Formula	Symmetry	Theory	Enthalpy of formation [eV atom⁻¹]
ZrZn₂Ga	I4/mmm, No. 139	r²SCAN	-0.24